First-principles data

Task: estimate the PBEsol result for Mg7HgO8 (Pmmm) (remark: without LO-TO splitting).
Answer: top optical phonon 612 cm-1

Q: What does PBEsol give for SrCuAgTe2 (I-4m2)?
A: The volume is 25.0 Å³/atom.